DFT results

transition-state theory on r²SCAN+rVV10 run on methylated a-SiO2 (SiOCH model, 2.8 Si-CH3/nm², 1.4 OH/nm²) after the reaction O-H* + WCl5 → O-WCl4* + HCl, H2 adsorbed, supercell area of 1.45 nm² (remark: not checked against measurements; one patch of a glass that a learned potential made; the reference surface relaxed to a lower form; the slab may have a lower form) finished: log10 of the pre-exponential for desorption of the adsorbed molecule without reaction, in s⁻¹, at 250 °C = 11.5, log10 of the molecular desorption rate constant in s⁻¹ at 150 °C = 12.3, log10 of the molecular desorption rate constant in s⁻¹ at 250 °C = 12.1, log10 of the molecular desorption rate constant in s⁻¹ at 350 °C = 12.0, log10 of the molecular desorption rate constant in s⁻¹ at 450 °C = 11.9